At the r²SCAN level, KAs3O6 (Pa-3) (no spin) shows an enthalpy of formation of -1.34 eV/atom.